Computed values

| crystal | system | functional | mean Bader charge of O [e] |
|---|---|---|---|
| tetragonal Hf0.5Zr0.5O2 (P42/nmc) | film constrained in plane to the (101) net of the polar phase, biaxially strained by -3%, own lowest-energy orientation, alloy modeled by one Hf16Zr16O64 SQS | r2SCAN+rVV10 | -1.35 |